DFT results

PBEsol on rescaled r²SCAN geometries run on titanium nitride TiN (Fm3̄m, No. 225), point defect Heᵢ, under 1 bar of He, if no compound forms (remark: not checked against measurements) finished: log10 of the solubility in He atoms per host atom (100 °C) = -75.1, log10 of the solubility in He atoms per host atom (400 °C) = -44.6, log10 of the solubility in He atoms per host atom (800 °C) = -30.5
r²SCAN+rVV10 on rescaled r²SCAN geometries run on Cu (Fm3̄m, No. 225), point defect Heᵢ, under 1 bar of He, if no compound forms (remark: not checked against measurements) finished: log10 of the solubility in He atoms per host atom (100 °C) = -63.8, log10 of the solubility in He atoms per host atom (400 °C) = -37.9, log10 of the solubility in He atoms per host atom (800 °C) = -25.8